Calculated properties

Compound, Space group, Case, Functional, Remark, Result
h-BN, P63/mmc, "C on B's site next to a vacancy of B, at the measured lattice, charge -1, spin 1/2, about Cs symmetry, nucleus: B with 3 N at 1.39 to 1.47 Å, 1.39 Å from the atom with the most spin", DD-PBE0 on HSE06 geometries, -, isotropic hyperfine parameter a for ¹¹B -8.85 MHz; b(¹¹B) (A∥ = a + 2b) 3.40 MHz; CQ(¹¹B) 3.65 MHz; atomic spin population (Voronoi partitioning) -0.004 electrons
amorphous In-Ga-Zn oxide (In:Ga:Zn = 5:1:3), -, "O atom (bonded to 3 In and 1 Zn; 2.53 Å from the defect) at an O vacancy holding two H (charge +2; as one H on metal and a hydroxyl; the missing O was bonded to 2 In and 2 Zn; nearest metals In at 1.9 Å, Zn at 2.1 Å, Zn at 2.2 Å, In at 2.6 Å and Zn at 3.7 Å)", HSE06 on r2SCAN geometries, such values missed their lab check; a learned potential made the glass, ¹⁷O quadrupolar coupling constant C_Q -2.20 MHz
hexagonal La2O3, P-3m1, "Bi on La's site, net spin 0 μB at charge 0 and 1 μB at charge -1, in a metastable form at charge 0", r2SCAN meta-GGA, "one charge is never the lowest (negative U); from an extrapolated curve; such barriers missed their lab check, and real ones can be far lower", "classical e⁻ capture barrier (CCD curve crossing, q_initial = 0) 0.03 eV; Marcus electron-capture barrier, q = 0 0.03 eV"
reaction Al(CH3CH(CH2)CH3)2(Cp)* → Al(CH3CH(CH2)CH3)2* + (Cp)* on Al-terminated D023-ZrAl3(110), -, -, r2SCAN+rVV10//rev-vdW-DF2, this method puts whole depositions too far uphill, energy of reaction with all species adsorbed separately -0.67 eV
XeF2 on the clean bixbyite In2O3(111) surface, -, "intact molecule, surface coverage 0.56 nm^-2", r2SCAN+rVV10, "not checked against measurements; at best metastable, as a reacted form is lower in r2SCAN+rVV10", "E_slab+ads − E_slab − E_ads,free -0.89 eV"
individual titanium atom adsorbed on Si(111) whose outermost atoms are each terminated by one fluorine atom, -, -, r2SCAN+rVV10, "this method missed its lab check on barriers; the adatom is metastable, as it's lower once it enters or rearranges the surface; it may sink or react before it hops; an idealized termination", hopping barrier along the easiest diffusion direction 0.386 eV
zinc blende AlN with In on 16.7% of the cation sites and Y on 16.7% of the cation sites, -, "stress-free, one quasi-random Al32In8Y8N48 cell", HSE06 on r2SCAN+rVV10 geometries, not checked against measurements, "highest occupied level relative to that of the wurtzite phase, aligned at the anions -0.11 eV; conduction band minimum relative to that of the wurtzite phase, anion-aligned -0.14 eV"
gaseous IrCl3(NH2), -, name: amidotrichloroiridium, binary-encounter-Bethe (BEB) theory on G0W0 levels//ωB97X-D3(BJ), not checked against measurements, total electron impact ionisation cross-section at 70 eV 19.3 Å²; total electron impact ionisation cross-section at 100 eV 18.6 Å²; total electron impact ionisation cross-section at 200 eV 14.6 Å²; total electron impact ionisation cross-section at 500 eV 8.50 Å²; total electron impact ionisation cross-section at 1000 eV 5.13 Å²
"adsorbed Al(C2H5)3 splitting into adsorbed Al(C2H5)2 and adsorbed C2H5 on the Al-terminated (110) facet of Al3Ti, precovered with 5.0 C2H5 nm⁻²", -, 1.4 nm² surface supercell, rev-vdW-DF2, "this method missed its lab check on clean surfaces' barriers; it may split as it lands; the layer rearranges into a higher form than its reference, and a lower one may exist; further bonds break past the saddle", activation energy from the adsorbed reactant 1.24 eV
amorphous indium-zinc oxide (5:1 In:Zn), -, "In atom (bonded to 6 O; 2.70 Å from the defect) at an O vacancy (charge +2; the missing O was bonded to 3 In; nearest metals In at 2.2 Å, In at 2.4 Å, In at 2.7 Å, Zn at 2.9 Å and In at 3.4 Å)", r2SCAN meta-GGA, "such values missed their lab check, which had only other elements; a learned potential made the glass", ¹¹⁵In nuclear quadrupole coupling constant (C_Q) -250 MHz; EFG tensor asymmetry 0.28
N replacing O near the interface of SiO2 on the polar Al0.25Ga0.75N surfaces, -, "1.2 Å into amorphous SiO2 from interface 2 (N face, (000-1), of Al0.25Ga0.75N), site bonded to 2 Si", r2SCAN meta-GGA, one site in one model; a metastable level in HSE06; the same calculation in HSE06 missed its lab check, "E(0/-1) − EV, with EV of Al0.25Ga0.75N 1.37 eV"
pristine (010) facet of Pnma NiSi (smallest lattice constant b), -, "O atom (bonded to C and Si, and to Ni of the surface) of intact adsorbed Si(OEt)4, coverage 0.44 × 10¹⁴ cm⁻²", RPBE ΔSCF on r2SCAN+rVV10 geometries, "its lab check passed, but had no case like this; the thin slab distorts; the surface is metastable, as it has a lower form", "O 1s binding energy (referenced to the Fermi level, calibrated to one measured line) 533.31 eV"